* HfAg₂Zn (No. 225): HISS average volume per atom 18 Å3/atom
* HfNbSi4C6 (Cm): PBEsol density of electronic states g(E) within roughly 0.4 eV on either side of the Fermi level 0.298 states/eV per atom
* Y₃Tl₃ZrTe₈ (No. 166): PET-OMAD-S (machine-learned potential) GH 19.44 GPa, Hill Young's modulus EH 47.65 GPa, C11 56.80 GPa, C12 13.54 GPa, C13 18.65 GPa, C33 45.64 GPa
* CaCuAgIn (No. 216): LDA (VWN) calculated band gap Eg 0.0 eV
* WRu₂Zn (No. 225), at 7.5 GPa: PBEsol density of electronic states g(E) within roughly 0.2 eV on either side of the Fermi level 0.153 states/eV per atom, avg. Fermi velocity vF 5.352 10⁵ m/s
* NaBGeO₄ (No. 82): r²SCAN heat of formation -2.2 eV atom⁻¹
* Ge₂SSe₂Te (No. 156): SCAN+rVV10 average volume per atom 23 Å3/atom
* TiPt2O6 (P-31m): PBEsol lowest optical-branch frequency at the BZ center (negative for an imaginary mode) 155.2 1/cm
* 2H-niobium diselenide, +3% biaxial strain in the (0001) plane: LDA lowest optical-branch frequency at the BZ center (negative for an imaginary mode) 16.93 1/cm
* HfTaGa (P4/nmm): r²SCAN ρ0λ along c 21.71 10⁻¹⁶ Ω m²
* Ba₂NiPdO₆ (No. 156): HSE06 (remark: doubtful: it includes the strain energy of another functional's geometry) energy of mixing ΔE_mix (reference states: BaNiO₃ and BaPdO₃, both in space group P63mc) 8.529 meV/atom
* In₃AlPAs₃ (No. 160): PBEsol (remark: without LO-TO splitting) maximum zone-center phonon frequency (no LO-TO splitting) 355 1/cm
* Rh₄Ni₂AlIn₅ (No. 139): MACE-MPA-0 (machine-learned potential) lowest optical-branch frequency at the BZ center (negative for an imaginary mode) 69.61 1/cm
* NaHF (No. 12): RPA@r2SCAN (remark: doubtful: it includes the strain energy of another functional's geometry) heat of formation -1.9 eV atom⁻¹
* TiNbIr₆ (No. 123): PET-MAD-S 1.6 (machine-learned potential) average volume per atom 15 Å3/atom
* NaCdSb (No. 129): PBEsol lowest optical-branch frequency at the BZ center (negative for an imaginary mode) 24.56 1/cm
* BeMgSi2As4 (I-42m), on the lattice of BeMgGe2As4: PBEsol calculated band gap Eg 0.2 eV
* Mn₂CoB₂ (No. 65): PBEsol density of electronic states g(E) within roughly 0.2 eV on either side of the Fermi level 0.816 states/eV per atom, spin polarisation near the Fermi level 0.58 %, GH 155.6 GPa, Hill Young's modulus EH 382.0 GPa, largest local spin magnetic moment μ_spin 1.732 Bohr magnetons, Poisson's ratio from the Hill-averaged bulk and shear moduli 0.228
* LaRu₂Si₂N (No. 139), +1.5% uniaxial strain along [110]: optB88-vdW density of electronic states g(E) within roughly 0.2 eV on either side of the Fermi level 0.246 states/eV per atom, total energy per atom referenced to zero strain 1.856 meV/atom, uniaxial normal stress (compression negative) 2.599 GPa
* MoNiAl₂ (No. 123): SevenNet-l3i5 (machine-learned potential) (remark: doubtful: it relaxed to a cell whose proportions differ from the given one's by over 8%) heat of formation -0.4 eV atom⁻¹
* LiScTe₂ (No. 164): PBEsol (remark: doubtful) static dielectric constant ε0 24
* Mg2CdZn2O5 (R-3m), +1.5% uniaxial strain along [1-100]: PET-MAD-S 1.6 (machine-learned potential) (remark: doubtful: the result may have an error that comes from the set-up or the analysis) average lattice thermal conductivity at room temperature 5.615 W/(m K), phonon thermal conductivity κph in the plane normal to c at room temperature 6.306 W/(m K), lattice contribution to the c-axis thermal conductivity at room temperature 4.232 W/(m K), orientation-averaged phonon thermal conductivity at room temperature for isotopically pure material 5.695 W/(m K)
* PtNiGe2 (Pmc21): PBEsol density of electronic states g(E) within roughly 0.2 eV on either side of the Fermi level 0.295 states/eV per atom
* MgCd₂HgS₄ (No. 121): PBEsol (remark: doubtful) static dielectric constant ε0 11
* NiIr₃ (No. 221): r²SCAN average volume per atom 14 Å3/atom
* Na2YSbTe4 (P2/m): PBEsol (remark: without LO-TO splitting) maximum zone-center phonon frequency (no LO-TO splitting) 180 1/cm
* Sn₂SiS₂Se₄ (No. 156), at 1 GPa: HSE06+D3 (remark: without LO-TO splitting) maximum zone-center phonon frequency (no LO-TO splitting) 471 1/cm
* Sc₂RuAl (No. 225), on the lattice of Sc2RuCo: PBEsol density of electronic states g(E) within roughly 0.2 eV on either side of the Fermi level 0.506 states/eV per atom, avg. Fermi velocity vF 4.792 10⁵ m/s, Drude plasma energy ħω_p averaged over directions 4.614 eV, direction-averaged resistivity scaling figure of merit (ρ0λ) 11.48 10⁻¹⁶ Ω m²
* In₃AlAs₄ (No. 156), +1.5% biaxial strain in the (0001) plane: PET-OMAD-S (machine-learned potential) total energy per atom referenced to zero strain 4.256 meV/atom, average in-plane normal stress (+ tensile, − compressive) 1.664 GPa
* Pb₄GeSn₃ (No. 215): BLYP calculated band gap Eg 0.0 eV
* Pb₂VO₄ (No. 139): optB86b-vdW heat of formation -1.8 eV atom⁻¹
* La₄CSeS₂ (No. 10), on the lattice of Y4CSeS2: r²SCAN density of electronic states g(E) within roughly 0.2 eV on either side of the Fermi level 0.292 states/eV per atom